First-principles data

RuMnYC2 in #119
functional: DFT (r2SCAN)
bulk modulus: 157 GPa